First-principles data

At the HISS level, W on In's site with added H near the interface of amorphous Al2O3 on bixbyite In2O3(001) (0.9 Å into the bixbyite In2O3 from interface 1) (remark: one site in one model; the passivant doesn't stay bonded at the defect; its depth differs with its charge; the same calculation in HSE06 missed its lab check) shows a transition level above valence band of bixbyite In2O3 (+4/+3) of 2.71 eV.